Within r²SCAN, a neutral vacancy on the O sublattice (V_O) in Ba3SrTi4O12 [I4mm] (O-rich) is found to have a formation enthalpy of 5.2 eV. A neutral vacancy on the N sublattice (V_N) in ZrSi2N4 [P-3m1] (N-rich) was studied in r²SCAN, where its formation enthalpy equals 3.1 eV. Within r²SCAN, a neutral Ca vacancy in CaRh3As2 [C2/m] (Ca-rich) is found to have a formation enthalpy of 3.7 eV. Within r²SCAN, a neutral vacancy on the N sublattice (V_N) in Zr13Nb3N16 [Pm-3m] (N-rich) is found to have a formation enthalpy of 0.6 eV. A neutral Te vacancy in MoTe2 [P21/m] (Te-rich) was studied in r2SCAN+rVV10, where its formation enthalpy equals 1.9 eV. A neutral vacancy on the O sublattice (V_O) in Ba2NiIrO6 [P3m1] (O-rich) was studied in r2SCAN+U, where its formation enthalpy equals 0.9 eV. Within r2SCANh, a neutral vacancy on the O sublattice (V_O) in ordered Ga0.5Al1.5O3 [Ia-3] (O-rich) is found to have a formation enthalpy of 6.4 eV. A neutral vacancy on the vanadium sublattice (v_V) in CaV2O4 [Fddd] (V-rich) was studied in r2SCAN+U, where its formation enthalpy equals 3.1 eV. A neutral vacancy on the O sublattice (V_O) in K6Ir2O9 [Pmmn] (O-rich) was studied in r²SCAN, where its formation enthalpy equals 0.8 eV. Within r2SCAN+rVV10, a neutral vacancy on the As sublattice (V_As) in Cs7GeAs7S15 [P1] (As-rich) is found to have a formation enthalpy of 1.0 eV. A neutral vacancy on the N sublattice (V_N) in LiScZr2N4 [R-3m] (N-rich) was studied in r²SCAN, where its formation enthalpy equals 3.5 eV. A neutral Cd vacancy in Hg9Cd9Zn2Te4S16 [P2] (Cd-rich) was studied in r2SCAN+rVV10, where its formation enthalpy equals 3.1 eV. A neutral vacancy on the O sublattice (V_O) in Sr2BiAlO6 [Fm-3m] (O-rich) was studied in r²SCAN, where its formation enthalpy equals 1.8 eV. Within r²SCAN, a neutral vacancy on the O sublattice (V_O) in KDyP2O7·2H2O [P2_1/c] (O-rich) is found to have a formation enthalpy of 3.1 eV. A neutral vacancy on the O sublattice (V_O) in Mg30CdFeO32 [P4/mmm] (O-rich) was studied in r2SCAN+U, where its formation enthalpy equals 5.7 eV. A neutral vacancy on the O sublattice (V_O) in Nb12O29 [C2/m] (O-rich) was studied in r²SCAN, where its formation enthalpy equals 4.6 eV.